Calculated properties

| formula | symmetry | case | experiment | functional | remark | result |
|---|---|---|---|---|---|---|
| hexagonal ordered Hf0.5Zr0.5 | P-6m2 | - | - | DFT (PBE) | - | average volume per atom 23.0 A^3/atom |
| orthorhombic Al8As7Bi | Pmm2 | - | - | rSCAN | - | calculated widest band gap in the vicinity of the Fermi level 0.867 eV; calculated E_gap (HOMO-LUMO) 0.867 eV |
| tetragonal In2AlAs3 (100) surface | I-4m2 | t_film = 4.2 Å | - | optB88-vdW | - | ionisation energy 5.23 eV |
| α-Li3N | - | - | a = 3.658 Å (hexagonal), density 1.27 g/cm³ | DFT (PBEsol) | - | a-axis length 3.609 Å; unit cell dimension c 3.849 Å; calculated density 1.332 g/cm^3; ⟨d_NN⟩ 2.004 Å; minimum atomic pair distance r_min 1.925 Å |
| TiGeSi | C2/c | (001) surface, 6.5 Å film | - | DFT (PBEsol) | - | E_surf 1.94 J m⁻² |
| monoclinic ordered Hf0.5Ti0.5O2 (001) surface | P2/c | t_film = 5.0 Å | - | DFT (PBE) | - | ionisation energy 5.99 eV |
| rutile HfO2 | P42/mnm | (001) surface, 6.4 Å film | - | DFT (PBEsol) | - | E_surf 1.72 J m⁻² |
| Ba2ZrTiO6 | Fm-3m | - | - | SevenNet-0 (machine-learned potential) | - | E_form -3.20 eV per atom |
| Mn8Ru4SiGe3 | P-43m | - | - | DFT (PBEsol) | doubtful | mean density of states in a window of roughly ±0.4 eV centred on E_F 0.498 states/eV per atom; highest spin moment of any atom 2.671 μ_B; formation energy referenced to the F-43m phases of Mn2RuSi and Mn2RuGe 1.300 meV atom⁻¹ |
| tetragonal MnFeO2 | I4_1/amd | - | - | LDA (VWN) | - | mean density of states in a window of roughly ±0.2 eV centred on E_F 0.790 states/eV per atom; spin polarization near the Fermi level -39.15 %; highest spin moment of any atom 4.051 μ_B |
| hexagonal BaCuP | P6_3/mmc | zinc on the copper site (Zn(Cu)), 25% Zn doping | - | DFT (PBEsol) | - | mean density of states in a window of roughly ±0.4 eV centred on E_F 0.343 states/eV per atom |
| Pt3PdBi8 | R-3 | (0001) surface, 3.9 Å film | - | DFT (PBE) | - | mean density of states in a window of roughly ±0.2 eV centred on E_F 0.268 states/eV per atom |